DFT results

When Al₃InAsP₃ [R3m] is calculated with PET-OMAD-S (machine-learned potential), the formation energy per atom is -0.43 eV per atom.

When FrBaF3 [R3c] is calculated with r2SCAN, the formation energy per atom is -3.57 eV per atom.

We ran r2SCAN on PdNiMo₂Ti₈ [I4/mmm] and found that its formation energy per atom is -0.18 eV per atom.

When AlPt₂Mg [I4/mmm] is calculated with MACE-MPA-0 (machine-learned potential), the formation energy per atom is -0.95 eV per atom.